With r2SCAN+D3(BJ), we obtain for CdZn3GeO6 in R3m, no. 160 (remark: doubtful: the gap is so narrow that the bands may be inverted) a conduction-band effective mass of 0.12 mₑ.